At the PBEsol level, the (110) surface of La8AgCu2 [C2/m] (9.9 Å film) shows a calculated band gap of 0.0 eV.

According to optPBE-vdW, the magnesium molybdenum fluoride MgMoF₆ [P-31c, No. 163] has a largest spin moment on one atom of 1.685 μB.

According to HSEsol+SOC, the (010) surface of BaSI [C2/m] (12.7 Å film) (remark: doubtful: it includes the strain energy of another functional's geometry) has a surface energy of 0.3 J/m².

According to optPBE-vdW, intermetallic ScAgZnAl(110) [F-43m, No. 216] (6.8 Å thick film) (remark: doubtful: it includes the strain energy of another functional's geometry) has a surface energy of 1.2 J/m².

According to HSE06, the rubidium potassium bismuth iodide RbK₂BiI₆ [R3, No. 146] has a calculated widest gap near the Fermi level of 3.822 eV and a calculated gap between filled and empty levels of 3.822 eV.

According to optB88-vdW, a substitutional N impurity at the O site (next to 1 Ru) in barium ruthenium bismuth oxide Ba₃Ru₂BiO₉ [P-3m1, No. 164] (1 out of 18) has a density of states within about 0.4 eV of the Fermi level of 0.570 states/eV per atom.

At the PBEsol level, intermetallic Co₃PtPd [R3m, No. 160] shows an elastic constant C13 of 135.0 GPa, an elastic constant C33 of 415.1 GPa, an elastic constant C44 of 94.62 GPa, a largest spin moment on one atom of 1.908 μB, a Poisson's ratio (Hill average) of 0.292 and a longitudinal speed of sound in a polycrystal of 5.520 km/s.

At the PBEsol level, Hf substituting for Zr (8-fold site) in Zr5Ge3N [P63/mcm] (5% Hf) shows a density of states within about 0.4 eV of the Fermi level of 0.455 states/eV per atom.

At the HSE06 level, intermetallic PdNi₄(110) [I4/m, No. 87] (4.0 Å thick film) shows a work function of 4.2 eV.

At the HISS level, a neutral missing Zn atom (site 1 of 2) in rubidium zinc sulfide Rb₂Zn₃S₄ [Ibam, No. 72] (supercell size: 36 atoms) shows a calculated widest gap near the Fermi level of 3.085 eV, a calculated gap between filled and empty levels of 0.649 eV, a net spin moment of the cell of 2 μB and a largest spin moment on one atom of 0.379 μB.

At the HSE12s level, a substitutional Ga impurity at the Al site (next to 8 Al, 2 Cu and 2 Ti) in intermetallic TiAgCuAl₉ [P4mm, No. 99] (1 out of 36) shows a density of states within about 0.4 eV of the Fermi level of 0.332 states/eV per atom.

According to HSE06, LiSb₃O₄Cl₂(110) [Amm2, No. 38] (5.6 Å thick film) (remark: doubtful: the cell's symmetry or starting geometry may have kept it from a lower structure) has a mean distance to the nearest neighbour of 2.103 Å, a distance between the film's outermost nuclei of 5.547 Å and a shortest distance between two atoms of 1.963 Å.

According to LDA, HfPt₂S₃Se₃ [P3m1, No. 156] has a calculated gap between filled and empty levels of 0.139 eV.

According to LDA, InAlS₂Se [Cmc2₁, No. 36] has a hole mass (harmonic mean over directions) of 0.917 m_e.

According to r2SCAN, a substitutional N impurity at the B site in palladium boride Pd₂B [Pnnm, No. 58] (1 out of 8) has a lattice constant a of 4.625 Å, a lattice constant b of 5.223 Å, a lattice constant c of 3.155 Å, a mean distance from the doped site to its 6 nearest neighbours of 2.118 Å and a change in volume per atom of 0.079 %.

According to HSE06+D3, a sheet of Zr4S7Se [Cm] (1 layer) has a mean distance to the nearest neighbour of 2.566 Å, a height between the outermost atoms of 3.064 Å and a lattice constant a of 7.360 Å.